According to DFT-r2SCAN, neutral Ti_Pb (site 1 of 3) in Pb₃Hf₂TiO₉ (lead hafnium titanium oxide) (P3m1, trigonal) (periodic cell with 30 atoms) has a mean radial shift ⟨Δr⟩ of the defect's first neighbours (negative if inward) of -0.035 Å and a maximum host-atom displacement Δr_max of 0.089 Å.
According to DFT-r2SCAN, neutral v_Pt (site 4 of 4) in Pt₉Zn₂Sn intermetallic (P4/mmm, tetragonal) (24-atom supercell, elemental reference states) has an E_form of 0.86 eV.
According to DFT-HSE06, a neutral Sn vacancy in Au5Sn2Sb2 (C2/m) (27-atom cell) has an average DOS within approximately ±0.4 eV of the Fermi level of 0.334 states/eV per atom.
According to DFT-r2SCAN, neutral v_Si (site 3 of 5) in Si₄C (Imm2, orthorhombic) (periodic cell with 30 atoms) has a mean radial shift ⟨Δr⟩ of the defect's first neighbours (negative if inward) of -0.249 Å and a maximum host-atom displacement Δr_max of 0.443 Å.
At the DFT-r2SCAN level, the (112̄0) surface plane of Ta₃W₃Mo intermetallic (R3m, rhombohedral) (11.3 Å thick film) shows an average DOS within approximately ±0.2 eV of the Fermi level of 0.692 states/eV per atom.
At the DFT-r2SCAN level, Mg substituting for Ca in BaCaPt2Ga2 (P-3m1) (1 in 4) shows an average DOS within approximately ±0.4 eV of the Fermi level of 0.538 states/eV per atom.
According to DFT-HSE06, Fe₅Pt₂Ni intermetallic (Pbam, orthorhombic) has an average DOS within approximately ±0.4 eV of the Fermi level of 0.286 states/eV per atom, an electron spin polarization in an energy window around EF of -41.22 % and a highest spin moment of any atom of 3.366 μB.
According to DFT (LDA), Hf substituting for In in ZnInAlTe4 (I-4) (1 in 5) (remark: doubtful: the moment doesn't fit the electron count, so bands are partly filled on this k-mesh) has a total magnetic moment per cell of 0.765 μB and a highest spin moment of any atom of 0.456 μB.
According to v2-sregTM, Cu₃Sn intermetallic (P6₃/mmc, hexagonal) has an average DOS within approximately ±0.4 eV of the Fermi level of 0.261 states/eV per atom.
According to r²SCAN+D3(BJ), a neutral Pt vacancy (13-fold site) in SrCaPt8B2 (P-31m) (36-atom cell) has an average DOS within approximately ±0.4 eV of the Fermi level of 0.434 states/eV per atom.
According to DFT-r2SCAN, the (110) surface plane of Nb₅In intermetallic (P4/mmm, tetragonal) (9.6 Å thick film) has a workfunction of 4.60 eV.
At the DFT-PBEsol level, ordered Hf₀.₅Ti₀.₅Ni (R3̄m, rhombohedral) shows a lowest zone-center optical phonon frequency (negative if imaginary) of 131.4 1/cm.
At the DFT-PBEsol level, LaCo₂ intermetallic (P6/mmm, hexagonal) shows an average DOS within approximately ±0.2 eV of the Fermi level of 0.995 states/eV per atom, a Fermi-surface average of vF of 2.094 10⁵ m/s, an electron spin polarization in an energy window around EF of -60.05 % and a highest spin moment of any atom of 0.799 μB.
According to DFT (LDA), Sc3Ru2Pt (P-3m1) has an average DOS within approximately ±0.4 eV of the Fermi level of 0.435 states/eV per atom.
At the DFT-r2SCAN level, neutral v_Ge (next to 2 Ge and 2 Si) in Ge₃Si₈C (Cm, monoclinic) (36-atom supercell, elemental reference states) shows an E_form of 1.78 eV.
At the DFT-PBEsol level, ordered CaSi₀.₅Ge₀.₅O₃ (Fm3̄m, cubic) shows an E_form of -2.62 eV per atom.
According to r²SCAN+SOC, La_Ba in Ba₂Mg₆In intermetallic (C2/m, monoclinic) (1/8 substitution) has an average DOS within approximately ±0.4 eV of the Fermi level of 0.583 states/eV per atom.
At the DFT-HSE06 level, the CsHgBrI₂(010) surface (P2₁/m, monoclinic) (16.8 Å thick film) shows an ionization energy of 6.67 eV.
At the DFT-PBEsol level, the (100) surface plane of Hg₂ZnTe₃ (mercury zinc telluride) (I4̄m2, tetragonal) (9.0 Å thick film) shows an E_surf of 0.22 J m-2.
At the PET-OMat-S+D3(BJ) (machine-learned potential) level, neutral v_H in Y₂SSeH₂ (P3̄m1, trigonal) (54-atom supercell, elemental reference states) shows an E_form of 0.77 eV.
According to DFT-HSE06, AgAu₃Ga₄O₈ (silver gold gallium oxide) (R3̄m, rhombohedral) has a computed VBM–CBM gap of 1.27 eV.
At the r²SCAN+rVV10 level, P substituting for N (next to 2 Al, 3 In and 1 Sc) in Sc2In3AlN6 (P2/m) (1 in 12) (remark: doubtful: it includes the strain energy of another functional's geometry) shows a substitution energy of 2.53 eV.
At the DFT-PBEsol level, Cr_Ca (10-fold site) in Ca₃SiO (Imma, orthorhombic) (16.7% Cr substitution) shows a total magnetic moment per cell of 4.016 μB and a highest spin moment of any atom of 3.074 μB.
According to DFT-r2SCAN, the lead metastannate(112̄0) surface (R3̄, rhombohedral) (8.2 Å thick film) has an E_surf of 0.75 J m-2.
At the DFT-HSE06 level, I_S (site 2 of 2) in a sheet of ordered W₀.₇₅Mo₀.₂₅STe (1/12 substitution) shows a computed width of the largest electronic gap close to EF of 0.960 eV, a computed energy gap between occupied and unoccupied states of 0.306 eV, a total magnetic moment per cell of 1 μB and a highest spin moment of any atom of 0.406 μB.
According to DFT-r2SCAN, Cd substituting for Ag in La4Au3Ag (Pm) (1 in 4) has a unit-cell parameter a of 5.974 Å, a unit-cell parameter b of 4.893 Å, a unit-cell edge length c of 7.661 Å, an average of the 9 shortest interatomic distances from the doping site of 3.235 Å and a change in cell volume per atom of 0.523 %.
At the PET-OMAD-S (machine-learned potential) level, the Hf₂CSe(112̄0) surface (R3m, rhombohedral) (8.4 Å thick film) shows an E_surf of 2.13 J m-2.
At the DFT-r2SCAN level, Hf₃Pd₃BiSb₂ (hafnium palladium bismuth antimonide) (P6̄2m, hexagonal) shows an average DOS within approximately ±0.4 eV of the Fermi level of 0.591 states/eV per atom.
According to DFT-HSE06, NbCoSi (niobium cobalt silicide) (R3̄m, rhombohedral) has a mean atomic volume of 14.9 Å^3/atom.
At the DFT-r2SCAN level, the (001) surface of SnGeO4 (C2/m) (22.3 Å film) shows an E_surf of 0.64 J m-2.
According to r²SCAN+D3(BJ)-ATM, Sn substituting for Bi in BaBi2Al2O7 (R32) (1 in 8) has a total magnetic moment per cell of 1 μB and a highest spin moment of any atom of 0.115 μB.
According to r²SCAN+SOC, Ba₂ZnGa₄Ge₃ (barium zinc gallium germanide) (P4̄m2, tetragonal) has an average DOS within approximately ±0.4 eV of the Fermi level of 0.267 states/eV per atom.